{"formula": "HfW2O8", "sg": "Pma2", "xc": "r2SCAN meta-GGA", "energy of formation [eV per atom]": -2.6}
{"formula": "NiBeSi", "sg": "F4̄3m", "xc": "anisotropic Eliashberg theory in r2SCAN", "superconducting temperature by anisotropic Eliashberg theory in r2SCAN [K]": 10.5}
{"formula": "Li3GaH", "sg": "Pm-3m", "case": "spin-orbit: if heavy", "xc": "phonons alone in r2SCAN, at 300 K", "phonon-limited resistivity at 300 K [μΩ cm]": 19.35, "mean free path of electrons at 300 K in r2SCAN, with any correction for spin-orbit coupling [nm]": 7.0}
{"formula": "Li2Sr3Ge3", "sg": "Cmcm", "case": "(130) surface", "xc": "r2SCAN+rVV10", "work function [eV]": 3.2}